DFT results

compound	symmetry	case	functional	remark	result
α-quartz O₂Si	-	P substitutional on Si complexed with the H interstitial, net spin 1 μB at charge -1 and 0 μB at charge -2, in a metastable form at charge -1	r²SCAN	one charge is never the lowest (negative U); the pair isn't bound at some charges	mass-weighted structural difference ΔQ = (Σ mi ΔR_i²)^½ between charge states -1 and -2 4.22 amu^½ Å; largest atomic displacement between the -1 and -2 charge states 0.41 Å
β-Si3N4	P63/m	C on Si's site next to a vacancy of N, on the N site with 3 Si neighbours at a mean 1.73 Å, net spin 0 μB at charge +1 and 1 μB at charge 0	DD-r2SCAN	-	mass-weighted structural difference ΔQ = (Σ mi ΔR_i²)^½ between charge states +1 and 0 1.11 amu^½ Å; largest atomic displacement between the +1 and 0 charge states 0.22 Å
cubic Sc2O3	Ia-3	interstitial H, net spin 0 μB at charge +1 and 1 μB at charge 0	HSE	one charge is never the lowest (negative U)	mass-weighted structural difference ΔQ = (Σ mi ΔR_i²)^½ between charge states +1 and 0 2.86 amu^½ Å; largest atomic displacement between the +1 and 0 charge states 1.83 Å
zinc blende AsGa	-	S substitutional on As complexed with an As monovacancy, net spin 1 μB at charge +1 and 0 μB at charge 0	DD-r2SCAN	one charge is never the lowest (negative U)	mass-weighted structural difference ΔQ = (Σ mi ΔR_i²)^½ between charge states +1 and 0 10.60 amu^½ Å; largest atomic displacement between the +1 and 0 charge states 0.87 Å
O vacancy near the amorphous ZrO₂/amorphous SiO₂ interface	-	5.6 Å into the amorphous SiO2 from interface 2, at a site bonded to 2 Si	HSE	one site in one model; includes a wider rearrangement of the stack; not converged with the cell's size; this method missed its lab check; includes rebonding	mass-weighted atomic displacement on charge capture or emission, ΔQ (+2/0) 17.9 amu^½ Å
wurtzite AlN	P63mc	Sc on Al's site next to a vacancy of Al, net spin 1 μB at charge -2 and 0 μB at charge -3, in a metastable form at charge -2	HISS	-	mass-weighted structural difference ΔQ = (Σ mi ΔR_i²)^½ between charge states -2 and -3 1.58 amu^½ Å; largest atomic displacement between the -2 and -3 charge states 0.19 Å
zinc blende GeSi	F4̄3m	Zn substitutional on Si, an ordered alloy, net spin 1 μB at charge -1 and 0 μB at charge -2	HSE	-	mass-weighted structural difference ΔQ = (Σ mi ΔR_i²)^½ between charge states -1 and -2 1.65 amu^½ Å; largest atomic displacement between the -1 and -2 charge states 0.08 Å
c-In₂O₃	-	Zn substitutional on In complexed with an In monovacancy, on the In site with 6 O neighbours at a mean 2.18 Å and the In site with 6 O neighbours at a mean 2.19 Å, net spin 2 μB at charge 0 and 1 μB at charge -1	HSE	-	mass-weighted structural difference ΔQ = (Σ mi ΔR_i²)^½ between charge states 0 and -1 4.48 amu^½ Å; largest atomic displacement between the 0 and -1 charge states 0.55 Å
diamond-cubic Ge	-	In on a lattice site complexed with N on a lattice site, net spin 0 μB at charge 0 and 1 μB at charge -1	HISS	depends on the cell's size	mass-weighted structural difference ΔQ = (Σ mi ΔR_i²)^½ between charge states 0 and -1 1.02 amu^½ Å; largest atomic displacement between the 0 and -1 charge states 0.04 Å
alpha-Al₂O₃	-	C substitutional on O, net spin 1 μB at charge +1 and 2 μB at charge 0	r²SCAN	one charge is never the lowest (negative U)	mass-weighted structural difference ΔQ = (Σ mi ΔR_i²)^½ between charge states +1 and 0 3.77 amu^½ Å; largest atomic displacement between the +1 and 0 charge states 0.64 Å
zincite (OZn)	-	Te substitutional on O, net spin 0 μB at charge +6 and 1 μB at charge +5	HSE	the same atoms are lower as another defect; it has rearranged away from the named sites; one charge is never the lowest (negative U); an unsure charge correction	mass-weighted structural difference ΔQ = (Σ mi ΔR_i²)^½ between charge states +6 and +5 14.80 amu^½ Å; largest atomic displacement between the +6 and +5 charge states 1.02 Å
β-Ga₂O₃	C2/m	Sr substitutional on Ga, on the Ga site with 6 O neighbours at a mean 2.00 Å, net spin 1 μB at charge 0 and 0 μB at charge -1	HISS	the same atoms are lower as another defect	mass-weighted structural difference ΔQ = (Σ mi ΔR_i²)^½ between charge states 0 and -1 2.90 amu^½ Å; largest atomic displacement between the 0 and -1 charge states 0.23 Å